{"formula": "Mg3Mn2In", "sg": "Fd-3m", "xc": "DFT (PBE)", "atomic volume [Å³/atom]": 20}